tetragonal GdCsTe$_{4}$ in P4/nbm by r2SCAN -> computed minimum direct band gap 0.69 eV
orthorhombic TlOCl in Pmmn by r2SCAN -> computed minimum direct band gap 1.44 eV
rhombohedral Cs$_{2}$ZnSe$_{2}$O$_{6}$ in R-3m by HSE06 -> computed minimum direct band gap 5.94 eV
orthorhombic IrSiAs in Pmn2$_{1}$ by HSE06 -> computed minimum direct band gap 0.86 eV
orthorhombic LiAsO$_{3}$ in Fddd by r²SCANh -> computed minimum direct band gap 5.28 eV, mass density 4.58 g/cm3 [experiment: LiAsO3 (C2/c): density 3.66 g/cm³ (single crystal, pycnometry)]
A-type Pr$_{2}$O$_{3}$ by HSE06 (remark: 4f levels left out) -> computed minimum direct band gap 5.54 eV
hexagonal ThCs$_{3}$O$_{3}$I in P6$_{3}$/m by HSE06 -> computed minimum direct band gap 2.98 eV
hexagonal LiGeP in P6$_{3}$mc by HSE06 -> computed minimum direct band gap 2.03 eV
Y2MgO2Br4 in P21/m by HSE06 -> computed minimum direct band gap 5.28 eV
tetragonal TlIBr in I4/mmm by HSE06 -> computed minimum direct band gap 2.60 eV
K5NaS3 in Imm2 by HSEsol -> computed minimum direct band gap 3.32 eV, mass density 1.86 g/cm3, decomposition energy (negative if stable) 30 meV/atom
cubic NaClO$_{4}$Ne$_{4}$ in F-43m by PBE0 -> computed minimum direct band gap 8.37 eV, mass density 2.04 g/cm3, decomposition energy (negative if stable) 93 meV/atom